Compound	Space group	Case	Functional	Remark	Result
In2Ga2SSe3	Pm	sheet, 2 layers	rev-vdW-DF2	-	mean electron mass 0.17 electron masses
silver gallium ditelluride(11-20) surface	R3m, no. 160	6.7 Å thick film	DFT-PBEsol	-	ionization potential 5.03 eV
SrAu2Cu	R-3m, no. 166	-	DFT (LDA)	doubtful: it includes the strain energy of another functional's geometry	energy of formation -0.43 eV per atom
AuSn2Sb(11-20) surface	R3m, no. 160	6.2 Å thick film	DFT-r2SCAN	doubtful	density of states within about 0.2 eV of the Fermi level 0.392 states/eV per atom
Ir3Cu	C2/m, no. 12	-	DFT-r2SCAN	-	lattice constant a 8.834 Å; lattice constant b 2.710 Å; lattice constant c 4.637 Å
CuC3NH4I	-	nanosheet	HISS	-	theoretical widest gap near the Fermi level 2.263 eV; theoretical gap between filled and empty levels 2.263 eV
NaBC(11-20) surface	P63/mmc, no. 194	7.0 Å thick film	DFT-HSE06	-	ionization potential 3.22 eV
Pd3NiZn2(010) surface	Cmmm, no. 65	6.3 Å thick film	DFT-PBEsol	-	density of states within about 0.2 eV of the Fermi level 0.869 states/eV per atom; spin polarisation near the Fermi level -56.10 %; largest spin moment on one atom 0.496 μB
SrAg2AlSe4(001) surface	I222, no. 23	7.8 Å thick film	DFT-PBEsol	-	work function 5.81 eV
Sn2GeTe2Se2	C2/m, no. 12	-	DFT-PBEsol	-	mean distance from Te to its 4 nearest neighbours 2.972 Å; mean distance from Se to its 4 nearest neighbours 2.847 Å
CaAgBi	Cmc21, no. 36	Mg on the Ag site (MgAg), 1 out of 8	r²SCAN+D3(BJ)+SOC	doubtful: it includes the strain energy of another functional's geometry	substitution energy 0.47 eV
Y2Co3Ge	P63/mmc, no. 194	neutral Co antisite on the Ge site (CoGe), 36 atoms per supercell	DFT-r2SCAN	-	mean outward shift of the defect site's first shell of neighbours -0.046 Å; largest shift of a host atom 0.093 Å
RbPS3	Immm, no. 71	-	DFT-HSE06	-	theoretical widest gap near the Fermi level 2.903 eV; theoretical gap between filled and empty levels 2.903 eV
akimotoite (magnesium metasilicate)	R-3, no. 148	Re on the Mg site (ReMg), 1 out of 14	DFT-PBEsol	-	net spin moment of the cell 1 μB
AgBiSF2	Cmcm, no. 63	-	DFT-r2SCAN	-	energy of formation -1.46 eV per atom
AcOCl	P4/nmm	neutral O vacancy, 24-atom cell, from the pure elements	r²SCAN-L	-	defect formation energy 6.85 eV